DFT results

| formula | space group | case | method | result |
|---|---|---|---|---|
| Cs3As7 | F-43m, #216 | - | HSE06 hybrid DFT | calculated band gap 1.80 eV |
| Cs2AgAu | Fm-3m, #225 | (110) facet | r2SCAN meta-GGA | ionization potential 3.02 eV |
| MnInGaAlO6 | P3m1, #156 | - | HSE06 hybrid DFT | calculated least direct gap 2.57 eV |
| SnPO3Cl3 | P-1, #2 | (001) facet | r2SCAN meta-GGA | surface energy 0.01 J/m² |